When Lu substituting for Sr (3-fold site) in Sr2ZnAsBi in P-1 (1 in 12) is calculated with DFT-PBEsol, the calculated gap between the highest occupied and lowest unoccupied levels is 0.000 eV. We ran DFT-HSE06 on the neutral silver vacancy (V_Ag) in Rb5AgO2Te in P4/mmm, tetragonal (cell size N_atoms = 36) and found that its calculated gap between the highest occupied and lowest unoccupied levels is 0.667 eV, its total magnetization of the cell is 1 μ_B and its largest local spin magnetic moment μ_spin is 0.564 μ_B. We ran DFT-HSE06 on lead substituting for gold (Pb_Au) in SrAuP in P63/mmc, hexagonal (1 in every 8 substituted) and found that its calculated gap between the highest occupied and lowest unoccupied levels is 0.000 eV. When Pt substituting for Ge in Mg2GeO4 in Fd-3m (1 in 8) is calculated with DFT-HSE06, the calculated gap between the highest occupied and lowest unoccupied levels is 1.381 eV, the total magnetization of the cell is 2 μ_B and the largest local spin magnetic moment μ_spin is 1.105 μ_B. When palladium substituting for gold (Pd_Au) in LaAuBi in P63/mmc, hexagonal (1 in every 12 substituted) is calculated with DFT-HSE06, the calculated gap between the highest occupied and lowest unoccupied levels is 0.000 eV. When tantalum substituting for tin (Ta_Sn) (3-fold site) in Sn3O4 in P21/c, monoclinic (1 in every 12 substituted) is calculated with HISS, the calculated gap between the highest occupied and lowest unoccupied levels is 1.591 eV and the total magnetization of the cell is 1 μ_B. We ran DFT-HSE06 on a neutral tin-on-germanium antisite (Sn_Ge) (site 8 of 9) in Sn7Ge9 in P1, triclinic (cell size N_atoms = 32) and found that its calculated gap between the highest occupied and lowest unoccupied levels is 0.036 eV. We ran DFT-PBEsol on iron substituting for aluminum (Fe_Al) (site 2 of 2) in In3AlAs4 in Cm, monoclinic (1 in every 6 substituted) (remark: doubtful: the moment doesn't fit the electron count, so bands are partly filled on this k-mesh) and found that its calculated gap between the highest occupied and lowest unoccupied levels is 0.000 eV. When a neutral selenium-on-germanium antisite (Se_Ge) (site 5 of 5) in SnGe5Se3Te3 in Cm, monoclinic (cell size N_atoms = 36) is calculated with DFT-r2SCAN, the calculated gap between the highest occupied and lowest unoccupied levels is 0.000 eV. We ran DFT-HSE06 on In6NAs5 in Cm, monoclinic and found that its calculated gap between the highest occupied and lowest unoccupied levels is 0.029 eV. We ran DFT-r2SCAN on Cd3Zn5S4Te4 in P3m1 and found that its calculated gap between the highest occupied and lowest unoccupied levels is 0.181 eV. When InBi in P63mc is calculated with mBEEF, the calculated gap between the highest occupied and lowest unoccupied levels is 0.000 eV. We ran MS1 on the neutral arsenic vacancy (V_As) in BaTiNiAs2 in I-4m2, tetragonal (cell size N_atoms = 25) and found that its calculated gap between the highest occupied and lowest unoccupied levels is 0.000 eV. When tin substituting for indium (Sn_In) (site 6 of 6) in In6GaAs7 in Cm, monoclinic (1 in every 18 substituted) is calculated with DFT-r2SCAN, the calculated gap between the highest occupied and lowest unoccupied levels is 0.000 eV. We ran DFT-HSE06 on Pb substituting for Ti in Ti3InN in R-3m (1 in 21) and found that its calculated gap between the highest occupied and lowest unoccupied levels is 0.000 eV. We ran DFT-r2SCAN on TaNb5As2P4 in P1, triclinic and found that its calculated gap between the highest occupied and lowest unoccupied levels is 0.000 eV.